Calculated properties

4H-silicon carbide, Be_{Si} center, 4H polytype, charge 0, spin 1, on the hexagonal site of Si, about Cs symmetry, nucleus: C with 1 Be at 1.85 Å and 3 Si at 1.86 to 1.88 Å, 3.14 Å from the atom with the most spin by HSE => isotropic ¹³C hyperfine coupling a 17.1 MHz, axial ¹³C hyperfine coupling b (A∥ = a + 2b) 9.39 MHz, net spin on the atom (in its Voronoi cell) 0.215 electrons, net s spin on the atom (in its PAW sphere) 0.009 electrons, net p spin on the atom (in its PAW sphere) 0.126 electrons
amorphous oxide with a metal composition of In:Ga:Zn = 1:2:1, O atom (bonded to 1 In and 2 Ga at 1.85 to 2.35 Å), pristine structure from quench run 5 by r2SCAN with semicore states (remark: such values missed their lab check; a learned potential made the glass) => quadrupole coupling C_Q of ¹⁷O 5.97 MHz
substitutional As on a Si site at the tetragonal MoSi₂(110)/bcc Ta(110) coincidence interface, areal solute density 1/1.06 nm⁻², commensurate 3:7 surface cells, θ = 24.7°, ε(Ta) = 1.4%, -3.1% by r²SCAN (remark: not checked against measurements; an idealized interface, with no sites tried inside the Ta; the conductor would break within itself first) => free-surface segregation energy from a substitutional site in bulk MoSi2 (negative if bound) (solute on the MoSi2 fracture surface) -0.87 eV
m-hafnium oxide, nearest-neighbor N_{O}–Ta_{Hf} pair, O site with Hf coordination number 3 and average bond distance 2.08 Å, supercell moment 1 μB for charge +3, 0 μB for charge +2, metastable atomic arrangement for charge +3 by HSE (remark: one charge is never the lowest (negative U); the pair isn't bound at some charges; the host also self-traps holes; such energies were too low in their lab check) => vertical photoionization energy (hole release from charge +3) 2.64 eV